Simulation summary

* HF₂⁻ attack on a Ge(SiH₃)(OH)F-SiH₃ cluster representing SiGe with Ge–Si bond rupture in aqueous medium, 3 further explicit waters, etchant at 1 mol/L, associative path: r2SCAN-D4/SMD//B3LYP-D4 (remark: this method missed its lab check; no saddle was found, so a constrained structure stands in for it) Gibbs free energy of the first transition state (Ge-F bond formation and 2 H transfers) relative to the separated reactants at 25 °C 30.0 kJ/mol